PBE0-D3(BJ) gives gaseous [FeCl3]2 (remark: a ground state's spin is unsure) a μ of 0.01 D, a HOMO level of -9.32 eV, a calculated HOMO-LUMO separation of 4.48 eV, a ZPE correction to the electronic energy of 23.0 kJ mol⁻¹, a S°_298 of 484 J/(mol K) and a harmonic ν̃ of the most intense IR band of 474 cm-1.

rev-vdW-DF2 gives gaseous Mo(C5H4tBu)2Br2 (from the crystal with space group P21212, 2 formula units per primitive cell) a μ of 7.36 D, a lowest harmonic vibrational frequency of 37 cm-1, a mean r(Mo–Br) of 2.639 Å and a mean r(Mo–C) of 2.323 Å.

ωB97M-V without VV10//ωB97X-D3(BJ) predicts that gaseous c-C4H3F5 (name: 1,1,2,2,3-pentafluorocyclobutane) has a dipole moment μ of 2.49 D and an isotropic static electronic polarizability of 7.50 Å^3.

ωB97X-D3(BJ) predicts that gaseous Hf(OSiF(OSiH3)2)(CH3O)3 has a μ of 4.32 D.

PBE0-D3(BJ) gives gaseous TaCl4(NiPr2) a μ of 5.37 D, a HOMO level of -7.60 eV, a calculated HOMO-LUMO separation of 4.73 eV, a ZPE correction to the electronic energy of 526.6 kJ mol⁻¹, a S°_298 of 571 J/(mol K) and a harmonic ν̃ of the most intense IR band of 344 cm-1.

PBE0-D3(BJ) predicts that gaseous Sn(SMe)4 has a μ of 0.01 D, a HOMO level of -6.95 eV, a calculated HOMO-LUMO separation of 5.46 eV, a ZPE correction to the electronic energy of 410.7 kJ mol⁻¹, a S°_298 of 548 J/(mol K) and a harmonic ν̃ of the most intense IR band of 369 cm-1.

scalar-relativistic r2SCAN gives an isolated pair of neutral Ar and Rh atoms (lowest electronic state found, positive if the Rh end is positive) a dipole moment at R = 1.2 Å of 1.43 D, a dipole moment at R = 1.3 Å of 1.36 D, a dipole moment at R = 1.4 Å of 1.17 D, a dipole moment at R = 1.5 Å of 0.93 D, a dipole moment at R = 1.6 Å of 0.70 D and a dipole moment at R = 1.8 Å of 0.48 D.

ωB97M-V without VV10//ωB97X-D3(BJ) gives gaseous TaFCl3 (name: trichlorofluorotantalum) a dipole moment μ of 0.32 D.

scalar-relativistic r2SCAN predicts that a two-atom system of uncharged Ti and Ag in free space (sign convention: + for a positive Ag end, state: lowest found) has a dipole moment at R = 0.6 Å of -3.76 D, a dipole moment at R = 0.7 Å of -2.95 D, a dipole moment at R = 0.8 Å of -2.91 D, a dipole moment at R = 0.9 Å of -3.33 D, a dipole moment at R = 1 Å of -3.85 D and a dipole moment at R = 1.1 Å of -4.21 D.

scalar-relativistic r2SCAN predicts that a two-atom system of uncharged K and Tc in free space (sign convention: + for a positive Tc end, state: lowest found) has a dipole moment at R = 0.6 Å of 0.54 D, a dipole moment at R = 0.7 Å of 1.68 D, a dipole moment at R = 0.8 Å of 3.45 D, a dipole moment at R = 0.9 Å of 2.70 D, a dipole moment at R = 1 Å of 1.03 D and a dipole moment at R = 1.1 Å of 0.80 D.

scalar-relativistic r2SCAN predicts that an isolated pair of neutral Ar and Sb atoms (lowest electronic state found, positive if the Sb end is positive) has a dipole moment at R = 0.6 Å of -1.70 D, a dipole moment at R = 0.7 Å of -1.33 D, a dipole moment at R = 0.8 Å of -0.71 D, a dipole moment at R = 0.9 Å of -2.78 D, a dipole moment at R = 1 Å of -3.57 D and a dipole moment at R = 1.1 Å of -4.26 D.

ωB97X-D3(BJ) gives gaseous AlH2(CH3) a μ of 0.82 D.

scalar-relativistic r2SCAN predicts that an isolated pair of neutral Se and I atoms (lowest electronic state found, positive if the I end is positive) has a dipole moment at R = 1.3 Å of 0.10 D, a dipole moment at R = 1.4 Å of 0.25 D, a dipole moment at R = 1.5 Å of 0.43 D, a dipole moment at R = 1.6 Å of 0.62 D, a dipole moment at R = 1.8 Å of 0.90 D and a dipole moment at R = 2 Å of 0.99 D.

ωB97M-V without VV10//ωB97X-D3(BJ) gives gaseous OsS2 (name: osmium disulfide) a dipole moment μ of 1.08 D.

ωB97M-V without VV10//ωB97X-D3(BJ) gives gaseous Fe(iPr-amd) (name: (N,N'-diisopropylacetamidinato)iron) (remark: a ground state's spin is unsure) a dipole moment μ of 3.49 D.

rev-vdW-DF2 gives gaseous Zr(C7H7)(C5H5) (C7H7 has SMILES C1=CC=C[CH-]C=C1) (from the crystal with space group Pnma, 4 formula units per primitive cell) a μ of 1.84 D and a mean r(Zr–C) of 2.414 Å.